Simulation summary

Q: What does r2SCAN+rVV10//rev-vdW-DF2 give for the reaction CO* → C* + O* on Ni-terminated δ-Ni2Si(100) (axes b < a < c) precovered with 5.7 CO per nm² (1.05 nm² cell) (remark: not checked against measurements)?
A: The reaction energy E_rxn, non-interacting separate adsorbates is 1.29 eV.

Task: estimate the rev-vdW-DF2 result for CHCCH* dissociation to CHCC* + H* on the RuAl(110) surface exposing both Al and Ru (remark: not checked against measurements).
Answer: reaction energy E_rxn, non-interacting separate adsorbates -0.28 eV

Task: estimate the optB88-vdW//rev-vdW-DF2 result for the reaction Ti(CH3)Cl3* + H* → TiCl3* + CH4* on Al-terminated Al3Ti(110) (remark: this method puts whole depositions too far uphill).
Answer: reaction energy E_rxn, non-interacting separate adsorbates -0.13 eV

Task: estimate the rev-vdW-DF2 result for the elementary step CHCHCCHCCH* + * → CHCCHCCHC* + H* on Rh(100) (remark: not checked against measurements).
Answer: reaction energy E_rxn, non-interacting separate adsorbates 0.03 eV